Computed values

| crystal | case | theory | remark | result |
|---|---|---|---|---|
| *CH$_{3}$CH$_{2}$OH → *CH$_{2}$CH$_{2}$OH + *H on CH$_{2}$CHCH$_{2}$*-precovered Rh(111), 3.0 CH$_{2}$CHCH$_{2}$* nm⁻² | simulation cell of 1.01 nm² in the surface plane | harmonic transition-state theory on optB88-vdW//rev-vdW-DF2 | the same calculation in rev-vdW-DF2 missed its lab check on clean surfaces' barriers | log10 of the forward rate constant in s⁻¹ (200 °C) 1.9; log10 of the forward rate constant in s⁻¹ (300 °C) 3.6; log10 of the forward rate constant in s⁻¹ (400 °C) 4.7; log10 of the backward rate constant in s⁻¹ (300 °C, per site at unit coverages) 6.8 |
| the reaction CH3CHCH3* → CH3CCH3* + H* on Mo/Si-terminated tetragonal MoSi2(110) | - | harmonic transition-state theory on optB88-vdW//rev-vdW-DF2 | the same calculation in rev-vdW-DF2 missed its lab check on barriers | log10 of the forward rate constant in s⁻¹ (200 °C) 6.4; log10 of the forward rate constant in s⁻¹ (300 °C) 7.6; log10 of the forward rate constant in s⁻¹ (400 °C) 8.4; log10 of the backward rate constant in s⁻¹ (300 °C, per site at unit coverages) 7.3 |
| SiH$_{4}$(ads) → SiH$_{3}$(ads) + H(ads) on Ru(0001) at a Cl precoverage of 6.9 nm⁻² | simulation cell of 1.02 nm² in the surface plane | harmonic transition-state theory on RPBE//rev-vdW-DF2 | it may split as it lands | log10 of the forward rate constant in s⁻¹ (200 °C) 9.9; log10 of the forward rate constant in s⁻¹ (300 °C) 10.5; log10 of the forward rate constant in s⁻¹ (400 °C) 10.9 |
| reaction Mo(CH2CHCH2)Cp(CO)2* → Mo(cyclo[CCHCHCHCH])(CH2CHCH2)(CO)2* + H* on Mo(110) precovered with 4.6 O per nm² | simulation cell of 1.75 nm² in the surface plane | harmonic transition-state theory on r2SCAN+rVV10//rev-vdW-DF2 | the same calculation in rev-vdW-DF2 missed its lab check on clean surfaces' barriers; the barrier may be too high, as the path starts above the reactants' lowest state; may be too fast, as any rise to the separated fragments isn't counted | log10 of the forward rate constant in s⁻¹ (200 °C) -2.3; log10 of the forward rate constant in s⁻¹ (300 °C) 0.3; log10 of the forward rate constant in s⁻¹ (400 °C) 2.1 |